First-principles data

Crystal, Space group, Case, Method, Remark, Result
molybdenum (Mo), -, under 8 GPa, r2SCAN, -, density of states within about 0.2 eV of the Fermi energy 0.562 states/eV per atom; mean Fermi speed 8.539 10⁵ m/s
Cs2AuTlI6, #123, under 4 GPa, PBEsol, doubtful, density of states within about 0.2 eV of the Fermi energy 0.191 states/eV per atom
Ta2PtNiSi4, #6, -, MS2, -, density of states within about 0.2 eV of the Fermi energy 0.492 states/eV per atom
CaFe2HfO6, #155, -, PBE, -, density of states within about 0.2 eV of the Fermi energy 0.454 states/eV per atom; spin polarization ratio near the Fermi energy -75.08 %; maximum site-projected spin moment 2.724 Bohr magnetons
InAlAsN, #25, "+1.5% biaxial strain parallel to (001), zero out-of-plane strain", PBE, "doubtful: the k-mesh, or the interpolation on it, may be too coarse", density of states within about 0.2 eV of the Fermi energy 0.279 states/eV per atom
TaSSe, #186, under 1 GPa, LDA, -, density of states within about 0.2 eV of the Fermi energy 0.828 states/eV per atom
BiInSTe2, R3m, -, r2SCAN+D3(BJ), -, density of states within about 0.2 eV of the Fermi energy 0.174 states/eV per atom
HfZr3WC5, #160, [11-20] axis strained uniaxially by -3%, vdW-DF-cx, -, density of states within about 0.2 eV of the Fermi energy 0.229 states/eV per atom
PtPb, #194, -, r2SCAN, -, density of states within about 0.2 eV of the Fermi energy 0.458 states/eV per atom; mean Fermi speed 8.728 10⁵ m/s
palladium (Pd), -, under 7.5 GPa, revPBE, -, density of states within about 0.2 eV of the Fermi energy 2.033 states/eV per atom; mean Fermi speed 3.054 10⁵ m/s
vanadium nitride (VN), #187, in the unit cell of WN, optB88-vdW, doubtful, density of states within about 0.2 eV of the Fermi energy 0.147 states/eV per atom
Ca2SnPBr3, P4/mmm, +1.5% uniaxial strain along [100], AM05, -, density of states within about 0.2 eV of the Fermi energy 0.125 states/eV per atom
CuZnSe2, #160, under biaxial strain of +2% in the (0001) plane, r2SCAN, -, density of states within about 0.2 eV of the Fermi energy 0.521 states/eV per atom; mean Fermi speed 4.311 10⁵ m/s; strain energy 6.380 meV/atom; mean in-plane normal stress in the tension-positive convention 2.358 GPa
rutile-type iridium oxide, -, [001] axis strained uniaxially by -1%, LDA, -, density of states within about 0.2 eV of the Fermi energy 0.447 states/eV per atom; strain energy 1.688 meV/atom; uniaxial stress (tension positive) -5.277 GPa
HgSnSiO, #160, -, r2SCAN, -, density of states within about 0.2 eV of the Fermi energy 0.120 states/eV per atom
nickel(II) sulfide (NiS), #131, in the unit cell of PtS, LDA, doubtful, density of states within about 0.2 eV of the Fermi energy 0.549 states/eV per atom
Zr2TiPtSi4, #6, under biaxial strain of +2% in the (100) plane, PBEsol, -, density of states within about 0.2 eV of the Fermi energy 0.531 states/eV per atom
HfTiIr2Si4, #6, under 1.5 GPa, r2SCAN, -, density of states within about 0.2 eV of the Fermi energy 0.491 states/eV per atom
CrFeHgZn, #99, under 4 GPa, MS2, not the ground state, density of states within about 0.2 eV of the Fermi energy 0.484 states/eV per atom; mean Fermi speed 4.229 10⁵ m/s; spin polarization ratio near the Fermi energy -21.45 %; maximum site-projected spin moment 3.200 Bohr magnetons
NiAg2Cu4, #107, under biaxial strain of -3% in the (001) plane, PBEsol, -, density of states within about 0.2 eV of the Fermi energy 0.391 states/eV per atom; strain energy 3.631 meV/atom
Zr4CoAu, I422, -, PBEsol, -, density of states within about 0.2 eV of the Fermi energy 1.240 states/eV per atom
C15 HfZn2, Fd-3m, -, r2SCAN, -, density of states within about 0.2 eV of the Fermi energy 1.082 states/eV per atom
CSi7, #38, under biaxial strain of +1.2% in the (100) plane, LDA, -, density of states within about 0.2 eV of the Fermi energy 0.085 states/eV per atom; strain energy 3.733 meV/atom; mean in-plane normal stress in the tension-positive convention 2.895 GPa
rock-salt cadmium telluride, #225, -, r2SCAN, -, density of states within about 0.2 eV of the Fermi energy 0.333 states/eV per atom; mean Fermi speed 5.316 10⁵ m/s